formula	symmetry	system	method	remark	surface energy per unit area [J/m^2]
UAsTe	P4/nmm	(100) face, thickness t = 4.1 Å	SCAN+rVV10	doubtful: it includes the strain energy of another functional's geometry	0.90
Ru4MoHf5	P4/mmm	(110) face, thickness t = 4.5 Å	r2SCAN	-	2.29
ZrHf2N2	R3m	(11-20) face, thickness t = 9.6 Å	HSE12s	doubtful: it includes the strain energy of another functional's geometry	2.37
ZnIr3	P-6m2	(11-20) face, thickness t = 4.1 Å	r2SCAN	doubtful: it includes the strain energy of another functional's geometry	2.59
Zr2CoGa	P21/m	(100) surface, 10.2 Å film	PBEsol	-	1.53
CdSbP	C2	(100) surface, 8.8 Å film	MS0	doubtful: it includes the strain energy of another functional's geometry	0.49
FeCo2Ni	R3m	(11-20) surface, 6.2 Å film	EAM (force field)	-	2.09
Mg2RuGa	P63/mmc	(10-10) surface, 14.9 Å film	r2SCAN	-	1.60
Mo3N2	R-3m	(10-11) surface, 7.3 Å film	r2SCAN+rVV10	-	3.04
PtRu3GeSi3	P4mm	(110) face, thickness t = 4.2 Å	r2SCAN	-	1.20
Cu2CeSi2	I4/mmm	(100) face, thickness t = 6.0 Å	LDA	doubtful: it includes the strain energy of another functional's geometry	1.93
Hf2Ni3CuAl2	P3m1	(11-20) surface, 4.1 Å film	PET-OMat-S (machine-learned potential)	-	1.92
AlNb4GeC2	P-6m2	(11-20) face, thickness t = 7.9 Å	SevenNet-l3i5 (machine-learned potential)	-	2.09
GaFe2Ti	Fm-3m	(110) face, thickness t = 8.1 Å	r2SCAN	-	1.86
SnAuAs	C2	(100) face, thickness t = 10.0 Å	r2SCAN	-	0.51
Al3Au2RhHf3	P-62m	(10-10) face, thickness t = 5.8 Å	vdW-DF-cx	doubtful: it includes the strain energy of another functional's geometry	2.43
ZnAuLaAs2	P3m1	(11-20) face, thickness t = 6.5 Å	vdW-DF2	doubtful: it includes the strain energy of another functional's geometry	0.59
InBi3S6	P2_1/m	(010) face, thickness t = 4.0 Å	PBEsol	-	0.29
Ni2PtFe	I4/mmm	(100) face, thickness t = 7.3 Å	PET-OMat-S (machine-learned potential)	-	2.22
AgSbSe	Pnma	(010) face, thickness t = 6.4 Å	MS-B86bl	doubtful: it includes the strain energy of another functional's geometry	0.15
YRhAl4Ge2	R-3m	(11-20) surface, 10.2 Å film	r2SCAN	-	1.36
Ga2In3PAs4	Cm	(010) face, thickness t = 8.3 Å	PBEsol	-	0.59
Pu	Fddd	(010) surface, 6.9 Å film	PET-OMat-S (machine-learned potential)	-	1.57
HgCd3S2Se2	R3m	(11-20) face, thickness t = 6.3 Å	PBEsol	-	0.36
Rh3YP	I4mm	(100) face, thickness t = 5.9 Å	SG4	doubtful: it includes the strain energy of another functional's geometry	1.98
Ti2FeAl3	P63/mmc	(10-10) surface, 4.4 Å film	MACE-MPA-0 (machine-learned potential)	-	1.60
Sn6GaIn8	R-3	(0001) face, thickness t = 12.7 Å	HISS	doubtful: it includes the strain energy of another functional's geometry	0.35
AlZnAsS	R3m	(11-20) face, thickness t = 3.9 Å	PBEsol	-	0.52
Al2Ti2Hf	P4/mbm	(100) face, thickness t = 11.1 Å	MACE-MPA-0 (machine-learned potential)	-	1.83
Ga6VTi5	Immm	(001) face, thickness t = 5.8 Å	BEEF-vdW	doubtful: it includes the strain energy of another functional's geometry	1.45
SnZn2As3	Cc	(010) face, thickness t = 18.3 Å	HSE06	doubtful: it includes the strain energy of another functional's geometry	0.66
AlGa3N2As2	Cm	(010) face, thickness t = 8.9 Å	PET-OMAD-S (machine-learned potential)	-	0.06